| crystal | space group | system | theory | principal ¹³C hyperfine value (smallest in size) [MHz] | principal ¹³C hyperfine value (middle in size) [MHz] | principal ¹³C hyperfine value (largest in size) [MHz] | core-polarization part of the isotropic ¹³C hyperfine coupling [MHz] |
|---|---|---|---|---|---|---|---|
| cubic carbon (C) | Fd-3m | point defect Zr_C, charge +1, spin 1/2, about Cs symmetry, nucleus: C with 4 C at 1.51 to 1.55 Å, 2.25 Å from the atom with the most spin, mean of 2 alike | HSE06 | 7.43 | 7.81 | 13.9 | -1.79 |